{"compound": "magnesium monoxide", "space_group": "Fm-3m, #225", "method": "r²SCAN", "hole hopping barrier [eV]": 0.00}